(010) InAg2Sr2 surface [C2/c, #15], 12.2 Å thick film
functional: GGA-PBEsol
surface energy: 0.76 J/m²

(0001) Al3Mo2V2 surface [R-3m, #166], 6.1 Å thick film
functional: SCAN+rVV10
remark: doubtful: it includes the strain energy of another functional's geometry
surface energy: 2.45 J/m²

(010) Ni2Ti3Zr2 surface [C2/m, #12], 9.7 Å thick film
functional: r²SCAN
surface energy: 2.10 J/m²

(10-10) Pt5Fe surface [P-62m, #189], 12.4 Å thick film
functional: MEAM (force field)
surface energy: 2.35 J/m²

(110) CoRh2Se6 surface [C2/m, #12], 7.2 Å thick film
functional: r²SCAN
surface energy: 1.13 J/m²

(11-20) Ti2HfC2 surface [R-3m, #166], 7.9 Å thick film
functional: HSE
remark: doubtful: it includes the strain energy of another functional's geometry
surface energy: 2.94 J/m²

(101) Mo4W5Nb surface [P4/mmm, #123], 12.4 Å thick film
functional: GGA-PBEsol
surface energy: 3.84 J/m²

(100) Hf3Si surface [I4/mmm, #139], 8.2 Å thick film
functional: WC
remark: doubtful: it includes the strain energy of another functional's geometry
surface energy: 1.82 J/m²

(110) Al3Rh2Ti surface [P4/mmm, #123], 4.2 Å thick film
functional: r²SCAN+SOC
surface energy: 1.95 J/m²

(100) Zn5Se2Te3 surface [Imm2, #44], 8.3 Å thick film
functional: rMS-RPBEl
remark: doubtful: it includes the strain energy of another functional's geometry
surface energy: 0.18 J/m²

(11-20) AuTi4AsN2 surface [P-6m2, #187], 7.7 Å thick film
functional: r²SCAN
surface energy: 1.81 J/m²

(110) Al2CuNi surface [Fm-3m, #225], 6.2 Å thick film
functional: PET-OMat-S (machine-learned potential)
surface energy: 1.25 J/m²